DFT results

[r2SCAN meta-GGA] rhombohedral TlSbO3 in #148: heat of formation = -1.40 eV per atom
[HSE06 hybrid DFT] Fe2GeO5 in Pnnm: calculated smallest valence-to-conduction band separation at the same k-point = 3.09 eV, mass per unit volume = 4.30 g cm⁻³, signed distance to the hull of all other phases (positive above) = -7 meV per atom
[PBEsol+DMFT at 600 K with a fixed double counting, paramagnetic] orthorhombic W3CrPt8 in #69, double counting: fixed, bands: pbesol, kelvin: 600: DMFT spectral gap in the paramagnetic state = 0.0 eV, largest long-time local moment (z component, paramagnetic DMFT) = 2.61 μ_B, largest DMFT instantaneous on-site magnetic moment (z component) = 3.15 μ_B
[r2SCAN meta-GGA] orthorhombic Mn2PN3 in #36: bulk modulus B = 164 GPa
[r2SCAN meta-GGA] tetragonal AgHgF2 in #139: calculated E_gap = 0.39 eV
[r2SCAN meta-GGA] cubic V3CrRu4 in #229: modulus of rigidity (G) = 111 GPa, modulus of elasticity = 290 GPa
[r2SCAN meta-GGA] monoclinic Ga3C in #5: heat of formation = 0.03 eV per atom
[r2SCAN meta-GGA] cubic MgPt7 (110) in #225: work function Φ = 5.03 eV
[r2SCAN+rVV10] tetragonal Sr2ScO3Cl in #113: heat of formation = -3.40 eV per atom
[r2SCAN meta-GGA] trigonal HfGe3 in #164: mass per unit volume = 8.49 g cm⁻³, signed distance to the hull of all other phases (positive above) = 334 meV per atom, cohesion energy = 4.53 eV per atom, DOS at E_F = 0.34 per eV per atom
[r2SCAN+rVV10] monoclinic MnCo2As2 in #11: net spin moment = 0.00 μ_B/atom
[HSE06 hybrid DFT] LaMnSbTe in P4/nmm: calculated E_gap = 0.00 eV
[r2SCAN meta-GGA] ScTa3Fe7Ni in P3m1: modulus of rigidity (G) = 87 GPa, modulus of elasticity = 223 GPa
[r2SCAN meta-GGA] hexagonal Ca2HfMnC2N2 in #194: largest local moment = 2.61 μ_B, saturation magnetisation μ_0M_s = 0.00 T, magnitude of the spin polarization at the Fermi level = 0.00 %, ferromagnetic stabilization energy relative to the lowest competing magnetic order = -125 meV per magnetic atom
[r2SCAN meta-GGA] tetragonal Mn2NiAl3 in #123: largest local moment = 3.08 μ_B, saturation magnetisation μ_0M_s = 0.00 T, magnitude of the spin polarization at the Fermi level = 0.00 %, ferromagnetic stabilization energy relative to the lowest competing magnetic order = -21.6 meV per magnetic atom
[HSE06 hybrid DFT] BiTiOsO6 in P21: net spin moment = 0.00 μ_B/atom